Computed values

Task: estimate the r2SCAN+D4 result for AlIn3N4 (Pm, #6) (+1.5% biaxial strain in the (100) plane, other dimensions held).
Answer: mean electron mass 0.10 electron masses

Task: estimate the GGA-PBEsol result for InNaClBr (P4mm, #99).
Answer: volume 25.4 Å³ per atom